DFT results

* hydroxylated monoclinic HfO2(-111), with 2.3 terminal OH and 2.3 bridging OH per nm², band of the O-H stretch of hydrogen-bonded OH bonded to two Hf (2 modes per cell) at the reacting site before the step O-H* + MoF6 → O-MoF5* + HF, 1.3 nm² cell: GGA-PBEsol (remark: such values missed their lab check in r2SCAN+rVV10; other bonds also changed, which the equation doesn't show) intensity-weighted ⟨ν̃_harm⟩ 2686 cm^-1
* amorphous InGaZnO$_4$ surface model (OH coverage = 6.9 nm⁻²), band of the O-H stretch of weakly hydrogen-bonded OH bonded to Ga (one mode per cell) at the reacting site after the step O-HfCl3* + H2O → O-HfCl2(OH)* + HCl (earlier: HfCl4 binds at O-H and loses Cl as HCl), A$_{cell}$ = 1.2 nm²: GGA-PBEsol (remark: such values missed their lab check in r2SCAN+rVV10; one small patch, and a learned potential made the glass; other bonds also changed, which the equation doesn't show; the product may have lower forms) harmonic frequency 3529 cm^-1